formula	case	method	remark	absolute IR intensity A per cell (E ∥ surface, both directions summed) [km/mol]
α-cristobalite SiO₂(101) slab bearing 4.9 single silanols (≡Si-OH) per square nanometer of surface	band of the antisymmetric C-H stretch of CH2 bonded to two C (one mode per cell) at the reacting site before the step O-Ru(EtCp)* + N2H4 → O-Ru(NHNH2)* + EtCpH (earlier: Ru(EtCp)(dmpd) binds at O-H and loses dmpd as Hdmpd; dmpd = 2,4-dimethylpentadienyl), lateral cell size 1.6 nm²	DFT (PBEsol)	not checked against measurements; another conformer than in r2SCAN+rVV10; rough, from few k-points	4.2